| Compound | Symmetry | System | Method | Remark | Result |
|---|---|---|---|---|---|
| magnesium cadmium oxide MgCd3O4 | P3m1, No. 156 | - | AM05 | doubtful: the gap is so narrow that the bands may be inverted | hole conductivity effective mass (directional harmonic mean) 0.230 m₀ |
| Cu3BiSe2O8Cl | Pmmn | neutral Cu-on-Se antisite, 30-atom cell, from the pure elements | PBE+D3(BJ) | doubtful | E_f 2.7 eV |
| thorite (thorium orthosilicate) | - | (110) face, 5.0 Å thick film | HSE | - | theoretical minimum direct energy gap 5.347 eV |
| Pt-Zn-Al compound Pt6ZnAl | P4/mmm, No. 123 | Ge-on-Al substitution (GeAl), 1/4 substitution | PET-MAD-S 1.6 (machine-learned potential) | - | substitution energy 1.9 eV |